We ran LAK on r2SCAN geometries on a Ga atom (bonded to 5 O; 3.93 Å from the defect) at an O vacancy (charge 0; the missing O was bonded to 2 In and 1 Zn; nearest metals Zn at 1.7 Å, In at 1.8 Å, In at 2.2 Å, Zn at 2.7 Å and Zn at 3.1 Å) in amorphous InGaZnO4 (remark: such values missed their lab check; a learned potential made the glass) and found that its ⁷¹Ga C_Q is -16.1 MHz.